First-principles data

According to DFT-HSE06, a vacancy on the nitrogen sublattice (VN) in ordered Ga0.25Al0.75N (Cm, no. 8) (site 2a: 0.44 0 0.76) has an acceptor ionization energy (0/-) of 4.21 eV and a (0/-) acceptor level below the conduction band of 0.68 eV.
At the DFT-HSE06 level, interstitial Pt in Mg2Pt3O8 (C2/m) shows a (2+/0) transition level above the valence band of 1.36 eV, a (2+/0) transition level below the conduction band of 1.68 eV, an acceptor ionization energy (0/-) of 1.99 eV, a (0/-) acceptor level below the conduction band of 1.05 eV, a (-/2-) double acceptor level above the valence band of 2.67 eV and a (-/2-) double acceptor level below the conduction band of 0.37 eV.
According to r²SCAN+rVV10 with HSE06 band edges, hydrogen at an interstitial site (H_i) in Bi6TeO12 (R-3, no. 148) (remark: further charges may be stable) has a (+/-) transition level above the valence band of 2.36 eV and a (+/-) transition level below the conduction band of 1.17 eV.
At the DFT-HSE06 level, a barium-for-potassium substitution (BaK) in K2GeF6 (P-3m1, no. 164) shows a (+/-) transition level above the valence band of 7.09 eV and a (+/-) transition level below the conduction band of 1.66 eV.
At the DD-RSH-CAM level, a vacancy on the tellurium sublattice (VTe) in Mg2Cd3TeS4 (I-4m2, no. 119) shows a (2+/0) transition level above the valence band of 0.97 eV, a (2+/0) transition level below the conduction band of 1.34 eV, an acceptor ionization energy (0/-) of 1.65 eV, a (0/-) acceptor level below the conduction band of 0.65 eV, a (-/2-) double acceptor level above the valence band of 1.95 eV and a (-/2-) double acceptor level below the conduction band of 0.36 eV.
According to r²SCAN with HSE06 band edges, a manganese-for-germanium substitution (MnGe) in CdGeN2 (I-42d, no. 122) has a (2+/+) double donor level above the valence band of 0.48 eV, a (2+/+) double donor level below the conduction band of 1.54 eV, a (+/0) donor level above the valence band of 1.94 eV and a donor ionization energy (+/0) of 0.08 eV.
At the r²SCAN with HSE06 band edges level, indium on the sulfur site (InS) in AuInS (P21/c, no. 14) (remark: further charges may be stable) shows an acceptor ionization energy (0/-) of 1.12 eV and a (0/-) acceptor level below the conduction band of 0.26 eV.
At the DFT-HSE06 level, the antimony-fluorine pair (Sb_Si–F_i) in diamond cubic Si (Fd-3m, no. 227) shows a (2+/0) transition level above the valence band of 0.20 eV and a (2+/0) transition level below the conduction band of 0.94 eV.
According to DFT-HSE06, a vacancy on the oxygen sublattice (VO) in AgPtO2 (P2/m, no. 10) (Wyck. pos. 2m, x/a = 0.27, y/b = 0, z/c = 0.37) has an acceptor ionization energy (0/-) of 0.83 eV, a (0/-) acceptor level below the conduction band of 0.83 eV, a (-/2-) double acceptor level above the valence band of 1.55 eV and a (-/2-) double acceptor level below the conduction band of 0.11 eV.
According to DD-RSH-CAM, a vacancy on the zinc sublattice (VZn) in KZn2(BO3)Cl2 (R32, no. 155) (remark: further charges may be stable) has a (0/2-) transition level above the valence band of 4.34 eV and a (0/2-) transition level below the conduction band of 4.34 eV.
According to DD-RSH-CAM, gallium on the calcium site (GaCa) in Ca3Ga2P4 (C2/c, no. 15) (on the 4e position, fractional coordinates 0, 0.1, 0.25) (remark: further charges may be stable) has a (+/0) donor level above the valence band of 0.69 eV, a donor ionization energy (+/0) of 1.15 eV, an acceptor ionization energy (0/-) of 0.78 eV and a (0/-) acceptor level below the conduction band of 1.06 eV.
According to DFT-HSE06, a fluorine-for-tellurium substitution (FTe) in Ag2Al2Te3Se (C2, no. 5) (site 2a: 0 0.71 0) has a (+/-) transition level above the valence band of 1.26 eV and a (+/-) transition level below the conduction band of 0.80 eV.